With r²SCAN+U, we obtain for Cu2CoSiO5 [C2/m] a density of 4.59 g/cm³ and an energy above competing phases of 36 meV/atom.
With DFT (r2SCAN), we obtain for La3Ni4Si4 [#71] a density of 6.24 g/cm³, an energy above competing phases of 12 meV/atom, a cohesive energy of 5.22 eV/atom and a states at Fermi level of 0.79 per eV per atom.